Simulation summary

amorphous In-Zn-O with In:Zn = 5:1, O atom (bonded to 4 In; 2.92 Å from the defect) at an O vacancy holding two H (charge 0; as two H on metals; the missing O was bonded to 3 In; nearest metals In at 2.0 Å, In at 2.1 Å, In at 2.3 Å, In at 2.8 Å and In at 3.3 Å) / DFT-r2SCAN (remark: such values missed their lab check; a learned potential made the glass; the sign means little, as η is near 1) / NQCC C_Q for ¹⁷O 1.21 MHz / quadrupolar asymmetry parameter η$_Q$ 0.95
N on O's site in amorphous In-Ga-Zn oxide (In:Ga:Zn = 3:2:1), at an O site originally bonded to Ga at 1.91 Å, In at 2.17 Å, In at 2.21 Å, Zn at 2.24 Å / DD-PBE0 (remark: a learned potential made the glass; not checked against measurements, and a related check on crystals missed; one site in one model) / ΔE for filling V_O with ½N$_2$ (q = 0 → -1, E$_F$ = E$_{CBM}$, negative if favorable) -0.36 eV / ΔE for filling V_O with ½N$_2$ (q = +2 → -1, E$_F$ = E$_{CBM}$, negative if favorable) -0.26 eV
wurtzite AlN with Zn on 8.33% of the cation sites and Si on 8.33% of the cation sites, (0001) film at +3% biaxial strain, one quasi-random Al40Zn4Si4N48 cell, single domain / r2SCAN+rVV10 / clamped-ion piezoelectric coefficient e33 -0.33 C m⁻² / ion-relaxation contribution to e33 2.36 C m⁻² / clamped-ion elastic constant C33 426 GPa
gas-phase dissociative ionization e⁻ + SiH3(CH2tBu) → SiH3⁺ + CH2tBu + 2 e⁻ / r2SCAN-D4//ωB97X-D3(BJ) (remark: not checked against measurements) / thermodynamic threshold energy at 0 K 11.62 eV
diamond cubic Si, antimony–gold defect pair (Sb$_\text{Si}$–Au$_\text{Si}$), net spin 2 μB at charge 0 and 1 μB at charge -1 / DFT-HSE06 (remark: the spin is unsure; such values missed their lab check) / energy released on relaxing charge state 0 from the equilibrium geometry of charge state -1 to its own 0.17 eV / Huang–Rhys factor on the q = 0 potential energy surface, starting from the q = -1 structure 12 / effective mode energy in charge state 0, one-dimensional 0/-1 configuration coordinate 13 meV / energy released on relaxing charge state -1 from the equilibrium geometry of charge state 0 to its own 0.15 eV / Huang–Rhys factor on the q = -1 potential energy surface, starting from the q = 0 structure 12 / effective mode energy in charge state -1, one-dimensional 0/-1 configuration coordinate 13 meV
O interstitial in 1:4:1 (In:Ga:Zn) amorphous In-Ga-Zn oxide, at a site where it rests at charge 0 as a peroxide ion, with O bonded to Ga at 1.90 Å, Zn at 2.00 Å, and O bonded to Ga at 2.00 Å, Ga at 2.18 Å / DFT-HSE06 (remark: a learned potential made the glass; not checked against measurements, and a related check on crystals missed; one site in one model) / (-2/0) thermodynamic transition level above the valence band edge 1.26 eV
amorphous SiO2 of low density, reaction Si-O + HF → Si-F + H-O of one molecule with one Si-O bond, at one 1.61 Å bond picked for a low transition state, with the attacked Si bonded to 4 O, and the leaving O to 2 Si at an angle of 125° to the bond / PBE0-D3(BJ) on r2SCAN+rVV10 geometries (remark: the glass is a bond-switching model; the highest of 2 saddles) / calculated HOMO–LUMO gap of the transition-state cell at Γ 8.27 eV
free pair of neutral carbon and phosphorus atoms, lowest electronic state found, relative to the separate atoms / scalar-relativistic PBE0 (remark: not checked against measurements) / pair interaction energy at an interatomic distance of 0.3 Å 970.2 eV / pair interaction energy at an interatomic distance of 0.35 Å 672.8 eV / pair interaction energy at an interatomic distance of 0.4 Å 477.2 eV / pair interaction energy at an interatomic distance of 0.45 Å 346.3 eV / pair interaction energy at an interatomic distance of 0.5 Å 257.2 eV / pair interaction energy at an interatomic distance of 0.6 Å 151.7 eV
clean (100)-oriented TiN surface, tricarbonyl(1,3-cyclohexadiene)ruthenium adsorbed on a full inhibitor layer of bis(dimethylamino)dimethylsilane (bound by SiMe2(NMe2)2 → SiC4H12N* + C2H6N*; 1.1 per nm²), less one molecule per cell,, 1.78 nm² cell / optB88-vdW//r2SCAN+rVV10 (remark: not checked against measurements) / molecular adsorption energy (negative if bound) -1.13 eV
gaseous MgI2, name: magnesium diiodide / ωB97X-D3(BJ) / harmonic vibrational frequency of mode 1 of 4 (ascending order) 80 1/cm / harmonic vibrational frequency of mode 2 of 4 (ascending order) 82 1/cm / harmonic vibrational frequency of mode 3 of 4 (ascending order) 149 1/cm / harmonic vibrational frequency of mode 4 of 4 (ascending order) 492 1/cm
Al$_{0.67}$Sc$_{0.33}$N in the sodium chloride structure with Mg occupying 12.5% of the cation positions and 4.17% of the N positions left vacant to balance the charge, stress-free, one quasi-random Al26Sc16Mg6N46 cell / DFT-PBEsol (remark: the same calculation in r2SCAN+rVV10 missed its lab check) / E − E$_{wz}$ -48.8 meV per formula unit
Ru(tmm)(CO)$_3$/purge/NH$_3$/purge/H$_2$/purge sequence for thermal ALD of Ru on Ru(0001), doses: 10 Pa for 2 s then 100 Pa for 10 s then 100 Pa for 10 s, with 5 s purges, tmm: trimethylenemethane / a mean-field microkinetic model on r2SCAN+rVV10//rev-vdW-DF2 (worse than guessing on published processes) (remark: this model missed its lab check; the model has no sink for the precursor's carbon, so any that stays limits growth; no sign that the precursor is stable) / T$_{max}$ of the ALD window (temperature scan from 50 to 400 °C) 400 °C
Mo(100) with one Mo atom 3.0 Å below the surface replaced by S / rev-vdW-DF2 (remark: this method missed its lab check on pure metals) / formation energy of substitutional S on the Mo site relative to H$_2$S(g) − H$_2$(g) and Mo(s) 0.70 eV / energy of segregation from the corresponding site 4.6 Å deep to this site (negative if favorable) -0.78 eV
2H-MoS$_2$ [P6$_3$/mmc], molybdenum-site zinc / r2SCAN+rVV10 with HSE06 band edges / (-1/0) thermodynamic transition level above the valence band edge 0.38 eV / (-1/0) thermodynamic transition level below the conduction band edge 1.10 eV / (-2/-1) thermodynamic transition level above the valence band edge 1.05 eV / (-2/-1) thermodynamic transition level below the conduction band edge 0.43 eV
CH$_2$CHCHC* → CHCHCHC* + H* on Al/Sc-terminated Al$_3$Sc(111) / harmonic transition-state theory on optB88-vdW//rev-vdW-DF2 (remark: the same calculation in rev-vdW-DF2 missed its lab check on barriers) / log10 k$_{fwd}$ (s⁻¹) at 200 °C 5.2 / log10 k$_{fwd}$ (s⁻¹) at 300 °C 6.6 / log10 k$_{fwd}$ (s⁻¹) at 400 °C 7.5 / lg(k$_{rev}$/s⁻¹) at 300 °C, site-normalised, unit coverages 2.7
interstitial oxygen in amorphous indium gallium oxide (In:Ga = 2:1), charge -2, as an oxide ion, with O bonded to Ga at 1.96 Å, In at 2.05 Å, In at 2.16 Å, In at 2.26 Å / DFT-r2SCAN (remark: a learned potential made the glass) / highest harmonic vibrational frequency of the defect atoms (host fixed) 617 1/cm / Bader charge on that O atom -1.28 e